DFT results

[r²SCAN+rVV10] O/α-Al2O3(0001) (single adatom, clean surface) (remark: this method missed its lab check on barriers): ΔE_hop, easy direction = 1.459 eV
[RPBE] a single Cu adatom on one layer of pseudomorphic Ru on Cu(111) (remark: not checked against measurements; the adatom is metastable, as it's lower once it enters or rearranges the surface; the adatom is partly embedded, or the surface buckles under it; the program warned about an electronic state; the added element's arrangement is assumed): ΔE_hop, easy direction = 0.133 eV
[RPBE] a single Mo adatom on two layers of pseudomorphic Ta on Mo(110) (remark: not checked against measurements; the added element's arrangement is assumed): ΔE_hop, easy direction = 0.479 eV
[r²SCAN+rVV10] single adatom of Cu on the Ru(0001) substrate capped with one pseudomorphic Re layer (remark: not checked against measurements; the added element's arrangement is assumed): ΔE_hop, easy direction = 0.138 eV
[PBEsol] isolated Ru adatom on strained W(110) (in-plane ε_xx = ε_yy = −3%) (remark: not checked against measurements): ΔE_hop, easy direction = 0.906 eV
[PBEsol] lone ruthenium adatom on monolayer MoS2 (remark: the same calculation in r2SCAN+rVV10 missed its lab check on barriers): ΔE_hop, easy direction = 1.028 eV
[r²SCAN+rVV10] Pd/Ta(110) (single adatom) (remark: this method missed its lab check on barriers): ΔE_hop, easy direction = 0.521 eV
[r²SCAN+rVV10] lone ruthenium atom on cobalt (0001) carrying 25% of a monolayer of oxygen (remark: not checked against measurements; functionals disagree on its spin; the added element's arrangement is assumed): ΔE_hop, easy direction = 0.402 eV
[r²SCAN+rVV10] lone Cu atom adsorbed on Rh(111) with both in-plane lattice constants expanded by 1.5% (remark: not checked against measurements; the slab's magnetism may be an artefact): ΔE_hop, easy direction = 0.124 eV
[PBEsol] one Ir adatom on Ir(111) with substitutional Ni at x = 0.25 in the first atomic layer (remark: not checked against measurements; the added element's arrangement is assumed): ΔE_hop, easy direction = 0.730 eV
[rev-vdW-DF2] isolated Mo adatom on H-terminated Si(100)-(2×1) (one H per dimer atom) (remark: the same calculation in r2SCAN+rVV10 missed its lab check on barriers; the adatom is metastable, as it's lower once it enters or rearranges the surface; it may sink or react before it hops; it lies within the top layers, so is no ordinary adatom; assumes that the spin changes freely along the path): ΔE_hop, easy direction = 1.195 eV
[PBEsol] a single Ge adatom on bare Ge(100), with buckled dimers (p(2×2)) (remark: the same calculation in r2SCAN+rVV10 missed its lab check on barriers): ΔE_hop, easy direction = 0.435 eV, adatom migration barrier for hopping in the second most favourable direction = 0.986 eV